DFT results

r2SCAN gives C substituting for N in U2N2Te in I4/mmm (1 in 10) a D(E) averaged from about 0.4 eV below to about 0.4 eV above E$_{F}$ of 0.738 states/eV per atom, a DOS spin polarization near E$_{F}$ of 99.34 %, a total spin magnetic moment of the cell of 19 μ_B and a maximum site-projected spin moment of 1.931 μ_B. rMS-RPBEl gives orthorhombic Y$_{2}$O$_{2}$Cl$_{5}$ in Cmmm a computed bandgap energy of 0.00 eV. r2SCAN predicts that the (100) tetragonal TaCoNi$_{2}$ surface in I$\bar{4}$m2 (3.6 Å film) has a D(E) averaged from about 0.2 eV below to about 0.2 eV above E$_{F}$ of 1.254 states/eV per atom. r2SCAN gives the (110) tetragonal Sc$_{2}$IrAl surface in P4/mmm (7.0 Å film) a mean nearest-neighbour (NN) spacing of 2.778 Å, a slab thickness between the outermost nuclei of 4.782 Å and a smallest interatomic separation of 2.645 Å. PBEsol gives the (10-10) surface of AuPd2InSn2 in P-3m1 (7.9 Å film) a surface energy γ of 0.68 J m⁻². HISS gives the (100) tetragonal Cs$_{2}$NiBr$_{5}$ surface in I4mm (15.0 Å film) an electron affinity (EA) of 6.07 eV. r2SCAN gives the (11-20) surface of delafossite ScCuO2 in R-3m (8.0 Å film) a surface energy γ of 1.23 J m⁻². PBEsol gives MnPd5Ga in P4/mmm a D(E) averaged from about 0.4 eV below to about 0.4 eV above E$_{F}$ of 0.776 states/eV per atom, a DOS spin polarization near E$_{F}$ of 7.85 % and a maximum site-projected spin moment of 3.847 μ_B.